First-principles data

4H-SiC (P63mc), Y on Si's site, on the 2a site with 4 C neighbours at a mean 1.88 Å, with the pure elements as reservoirs / r2SCAN with HSE06 band edges (remark: not converged with the cell's size; not checked against measurements) / formation energy with Fermi level in mid gap: 3.50 eV / most stable charge with Fermi level in mid gap: -1 e
o-hafnium oxide (Pca21), Pd at an interstitial site, Δμi = 0 for all elements, relative to the elemental phases / r2SCAN with HSE06 band edges (remark: a lower state may be missing; not checked against measurements) / formation energy with Fermi level in mid gap: 5.56 eV / most stable charge with Fermi level in mid gap: 0.00 e
cubic indium arsenide (F-43m), Bi-on-As substitution, Δμi = 0 for all elements, relative to the elemental phases / rev-vdW-DF2 with HSE06 band edges (remark: not checked against measurements) / formation energy with Fermi level in mid gap: 0.99 eV / most stable charge with Fermi level in mid gap: 0.00 e
ceria (CeO2) (Fm-3m), Mg-on-Ce substitution, Δμi = 0 for all elements, relative to the elemental phases / rev-vdW-DF2 with HSE06 band edges (remark: not checked against measurements) / formation energy with Fermi level in mid gap: 6.36 eV / most stable charge with Fermi level in mid gap: -2 e
3R-molybdenum disulfide, Ru-on-Mo substitution, Δμi = 0 for all elements, relative to the elemental phases / r2SCAN+rVV10 with HSE06 band edges (remark: not checked against measurements) / formation energy with Fermi level in mid gap: 3.02 eV / most stable charge with Fermi level in mid gap: 0.00 e
monoclinic zirconia, P at an interstitial site, Δμi = 0 for all elements, relative to the elemental phases / rev-vdW-DF2 with HSE06 band edges (remark: a lower state may be missing; not checked against measurements) / formation energy with Fermi level in mid gap: 2.71 eV / most stable charge with Fermi level in mid gap: 3 e
boron carbide (Cm), Co at an interstitial site, Δμi = 0 for all elements, relative to the elemental phases / rev-vdW-DF2 with HSE06 band edges (remark: a lower state may be missing; not checked against measurements) / formation energy with Fermi level in mid gap: 3.10 eV / most stable charge with Fermi level in mid gap: 0.00 e
w-indium nitride, Cr-on-In substitution, Δμi = 0 for all elements, relative to the elemental phases / rev-vdW-DF2 with HSE06 band edges (remark: an unsure finite-size correction; not checked against measurements) / formation energy with Fermi level in mid gap: -2.40 eV / most stable charge with Fermi level in mid gap: 3 e